First-principles data

Crystal & Space group & Method & Result \\
\hline
Eu(OH)2Cl & P21/m & DFT-r2SCAN & effective hole mass parallel to b 1.9 m₀; effective mass of holes at an angle of 2° to [101] 2.3 m₀; effective mass of holes at an angle of 4° to [10−1] 6.4 m₀ \\
Ba4Se3S & R-3m & r²SCAN+rVV10 & effective hole mass parallel to the ab plane 0.98 m₀; hole effective mass along [001] 0.99 m₀ \\
ordered Ba1.5Sr1.5BiN & P63/mmc & r²SCAN+rVV10 & effective hole mass parallel to the ab plane 0.52 m₀; hole effective mass along [001] 0.20 m₀ \\
RbScPb & P4/nmm & DFT-r2SCAN & effective hole mass parallel to the ab plane 2.1 m₀; hole effective mass along [001] 2.8 m₀ \\
K3AgHf3S8 & R-3m & DFT-r2SCAN & effective hole mass parallel to the ab plane 0.56 m₀; hole effective mass along [001] 5.5 m₀ \\
Pb7Bi4Se13 & C2/m & r²SCAN+rVV10 & effective hole mass parallel to b 0.45 m₀; effective mass of holes at an angle of 13° to [101] 0.77 m₀; effective mass of holes at an angle of 16° to [10−1] 1.4 m₀ \\
NbOBr2 & C2 & r²SCAN+rVV10 & hole band mass in a direction inclined at 3° to [001] 4.9 m₀; m_h* (3° from a*) 6.0 m₀; effective hole mass parallel to b 32 m₀ \\
Am2GeMoO8 & I-4 & DFT-r2SCAN & effective hole mass parallel to the ab plane 14 m₀; hole effective mass along [001] 19 m₀ \\
beta-silver metavanadate & C2/m & DFT-r2SCAN & effective mass of holes at an angle of 4° to [10−1] 4.1 m₀; effective hole mass parallel to b 5.8 m₀; effective mass of holes at 22° to the ab-plane normal 12 m₀ \\
K3TiF8 & Cmcm & DFT-r2SCAN & hole effective mass along [001] 4.6 m₀ \\
CoFeAlO4 & P41 & r²SCAN+U & effective hole mass parallel to the ab plane 1.5 m₀; hole effective mass along [001] 3.6 m₀ \\
AlSCl & C2/m & r²SCAN+rVV10 & effective mass of holes at an angle of 23° to [101] 0.92 m₀; effective hole mass parallel to b 2.1 m₀; effective mass of holes at an angle of 20° to [10−1] 4.5 m₀ \\